{"compound": "adsorbate-free Mo (110) facet", "system": "surface Mo atom (bonded to 10 Mo, and to Cl and Ge of the adsorbate; 0.1 Å above the adsorbate-free surface's top heavy atom; one of 3 alike) beside reacted GeCl4 (split into Ge (on Mo) and 4 × Cl (on Mo)), adsorbed at an areal density of 0.89/nm²", "method": "r2SCAN ΔSCF on r2SCAN+rVV10 geometries", "remark": "its lab check passed, but had no case like this; other products may be lower", "Mo 3d5/2 core-level binding energy relative to E_F (calibrated against one experimental peak) [eV]": 227.84, "ΔE_B(Mo 3d5/2) relative to the substrate line [eV]": -0.05, "initial-state contribution to the substrate-referenced molybdenum 3d5/2 binding-energy shift [eV]": 0.06, "final-state (screening) contribution to the Mo 3d5/2 binding energy shift from the substrate line [eV]": -0.11}